Simulation summary

## AlOCl (aluminium oxychloride) (space group Pmmn), fluorine replacing oxygen (FO), sublattice concentration 1/8
rev-vdW-DF2 results
substitution energy: 3.34 eV

## BaZrO3 (BZO) (space group I4/mcm), lanthanum replacing zirconium (LaZr), sublattice concentration 1/6
PBEsol results
remark: doubtful: it includes the strain energy of another functional's geometry
substitution energy: 4.01 eV

## TaNbWP3 (space group P3m1), lead replacing tantalum (PbTa), sublattice concentration 1/4
r2SCAN results
remark: doubtful: it includes the strain energy of another functional's geometry
substitution energy: 6.02 eV

## TiNbRu4Al2 (space group R-3m), tin replacing niobium (SnNb), sublattice concentration 1/4
PET-OMAD-S (machine-learned potential) results
substitution energy: 0.88 eV

## Cd2Zn2S3Se (space group P3m1), mercury replacing zinc (HgZn) (site 1 of 2), sublattice concentration 1/8
PBEsol results
substitution energy: 1.13 eV

## rhombohedral tungsten disulphide, selenium replacing sulfur (SeS) (site 1 of 2), sublattice concentration 1/24
PBE results
remark: doubtful: it includes the strain energy of another functional's geometry
substitution energy: 0.40 eV

## Sn3Ge2SiN8 (space group Imm2), gallium replacing germanium (GaGe), sublattice concentration 1/4
PBEsol results
remark: doubtful: it includes the strain energy of another functional's geometry
substitution energy: 0.57 eV

## ZrTa5C6 (space group P-3m1), selenium replacing carbon (SeC) (site 1 of 3), sublattice concentration 1/24
PET-MAD-S 1.6 (machine-learned potential) results
substitution energy: 2.26 eV

## CaCo2As2 (space group I4/mmm), copper replacing cobalt (CuCo), sublattice concentration 1/10
r2SCAN results
substitution energy: 0.44 eV

## WMoS2Se2 (space group P3m1), tantalum replacing tungsten (TaW), sublattice concentration 1/4
PET-OMat-S+D3(BJ) (machine-learned potential) results
substitution energy: -0.81 eV

## Ga2AlAs3 (space group Cm), bismuth replacing arsenic (BiAs) (next to 1 Al and 3 Ga), biaxial ε∥ = -1% on (001), doping level 1/15
PET-OMat-S+D3(BJ) (machine-learned potential) results
substitution energy: 1.35 eV

## TaMoS2Se2 (space group P-6m2), phosphorus replacing sulfur (PS), sublattice concentration 1/8
PBE+D3(BJ) results
substitution energy: 1.50 eV